Calculated properties

Within r2SCAN meta-GGA, the (102) surface of Pd2AgGa (P4/mmm) is found to have a surface formation energy of 1.23 J/m2.